| Compound | Symmetry | Functional | Remark | Result | measured |
|---|---|---|---|---|---|
| PdCrF6 | P-1 | r2SCAN+U+rVV10 | - | maximum atomic magnetic moment μ_max 2.28 μ_B; Js 0.00 T; energy of the lowest non-ferromagnetic order relative to the ferromagnetic state -34 meV per magnetic atom | - |
| LaMn2AsF4 | P3m1 | r2SCAN+U | - | maximum atomic magnetic moment μ_max 4.04 μ_B; Js 0.00 T; energy of the lowest non-ferromagnetic order relative to the ferromagnetic state -33 meV per magnetic atom | - |
| MnVF4 | P2 | r2SCAN+U | - | maximum atomic magnetic moment μ_max 4.30 μ_B; Js 0.10 T; energy of the lowest non-ferromagnetic order relative to the ferromagnetic state -34.9 meV per magnetic atom | - |
| Mn3PtN | P4/mmm | r2SCAN | - | maximum atomic magnetic moment μ_max 3.52 μ_B; Js 0.86 T; spin polarization ratio at the Fermi energy (absolute value) 10 %; energy of the lowest non-ferromagnetic order relative to the ferromagnetic state -176 meV per magnetic atom | - |
| CsSrMn2Sb4 | P4mm | r2SCAN | - | maximum atomic magnetic moment μ_max 4.11 μ_B; Js 0.00 T; spin polarization ratio at the Fermi energy (absolute value) 0.0 %; energy of the lowest non-ferromagnetic order relative to the ferromagnetic state -253 meV per magnetic atom | - |
| Gd2B3 | Cmcm | r2SCAN | - | maximum atomic magnetic moment μ_max 7.20 μ_B; Js 2.36 T; spin polarization ratio at the Fermi energy (absolute value) 21 %; energy of the lowest non-ferromagnetic order relative to the ferromagnetic state 0.0 meV per magnetic atom | - |
| Mn9Be5Si13 | I4mm | r2SCAN | the magnetic order is undecided | maximum atomic magnetic moment μ_max 0.16 μ_B; Js 0.03 T; spin polarization ratio at the Fermi energy (absolute value) 61 %; energy of the lowest non-ferromagnetic order relative to the ferromagnetic state 1 meV per magnetic atom | - |
| MgFeO3 | R3 | r2SCAN | - | maximum atomic magnetic moment μ_max 3.57 μ_B; Js 0.00 T; energy of the lowest non-ferromagnetic order relative to the ferromagnetic state -58.8 meV per magnetic atom | - |
| Mn2Ni4GaAl | P4/mmm | r2SCAN | - | maximum atomic magnetic moment μ_max 3.66 μ_B; Js 1.17 T; spin polarization ratio at the Fermi energy (absolute value) 4 %; energy of the lowest non-ferromagnetic order relative to the ferromagnetic state 62 meV per magnetic atom | - |
| LiFe3O4 | C2/m | r2SCAN+U | - | maximum atomic magnetic moment μ_max 3.98 μ_B; Js 0.00 T; energy of the lowest non-ferromagnetic order relative to the ferromagnetic state -27 meV per magnetic atom | - |
| W2CCl2 | R-3m | r2SCAN+rVV10 | - | maximum atomic magnetic moment μ_max 0.41 μ_B; Js 0.00 T; energy of the lowest non-ferromagnetic order relative to the ferromagnetic state -11 meV per magnetic atom | - |
| GaVO3 | R3c | PBE | - | maximum atomic magnetic moment μ_max 1.52 μ_B; Js 0.46 T; spin polarization ratio at the Fermi energy (absolute value) 100 %; energy of the lowest non-ferromagnetic order relative to the ferromagnetic state 46 meV per magnetic atom | - |
| Cs2Mn3F8 | P-3m1 | r2SCAN+U | the magnetic order is undecided | maximum atomic magnetic moment μ_max 4.29 μ_B; Js 0.21 T; energy of the lowest non-ferromagnetic order relative to the ferromagnetic state -19.3 meV per magnetic atom | - |
| Ba2CuWO6 | I4/mmm | r2SCAN | - | maximum atomic magnetic moment μ_max 0.71 μ_B | - |
| ZnAl4TcSe8 | P-4 | r2SCAN+rVV10 | - | maximum atomic magnetic moment μ_max 3.29 μ_B; Js 0.00 T; energy of the lowest non-ferromagnetic order relative to the ferromagnetic state -36 meV per magnetic atom | - |
| Yb7Pb3H2 | I4/mmm | r2SCAN | - | maximum atomic magnetic moment μ_max 0.15 μ_B; Js 0.01 T; spin polarization ratio at the Fermi energy (absolute value) 60 %; energy of the lowest non-ferromagnetic order relative to the ferromagnetic state 0.0 meV per magnetic atom | - |
| Eu2TeS | R-3m | PBE | - | maximum atomic magnetic moment μ_max 6.77 μ_B; Js 1.37 T; spin polarization ratio at the Fermi energy (absolute value) 88 %; energy of the lowest non-ferromagnetic order relative to the ferromagnetic state 8 meV per magnetic atom | - |
| Mn2AsBr | P-3m1 | r2SCAN+U+rVV10 | - | maximum atomic magnetic moment μ_max 4.54 μ_B; Js 0.00 T; energy of the lowest non-ferromagnetic order relative to the ferromagnetic state -190.6 meV per magnetic atom | - |
| GdFe2Ni3 | P6/mmm | r2SCAN | - | maximum atomic magnetic moment μ_max 7.20 μ_B; Js 0.01 T; spin polarization ratio at the Fermi energy (absolute value) 45 %; energy of the lowest non-ferromagnetic order relative to the ferromagnetic state -21 meV per magnetic atom | - |
| LiFeSe2 | R3m | r2SCAN+rVV10 | - | maximum atomic magnetic moment μ_max 3.49 μ_B; Js 0.00 T; energy of the lowest non-ferromagnetic order relative to the ferromagnetic state -252 meV per magnetic atom | - |
| Ruddlesden–Popper K2NiF4 | - | r2SCAN | - | maximum atomic magnetic moment μ_max 1.69 μ_B; Js 0.00 T; energy of the lowest non-ferromagnetic order relative to the ferromagnetic state -79 meV per magnetic atom | ordered moment = 2 μB (K2NiF4 type, for Ni) |
| Na3CuMn2S4 | I-42m | PBE | - | maximum atomic magnetic moment μ_max 3.97 μ_B; Js 0.00 T; energy of the lowest non-ferromagnetic order relative to the ferromagnetic state -139 meV per magnetic atom | - |
| K2LiCrF6 | P4/mmm | HSE06 | - | maximum atomic magnetic moment μ_max 2.39 μ_B; Js 0.00 T; energy of the lowest non-ferromagnetic order relative to the ferromagnetic state -11 meV per magnetic atom | - |
| GdMoO4Cl | C2/m | r2SCAN | - | maximum atomic magnetic moment μ_max 6.88 μ_B; Js 0.00 T; energy of the lowest non-ferromagnetic order relative to the ferromagnetic state 0.0 meV per magnetic atom | - |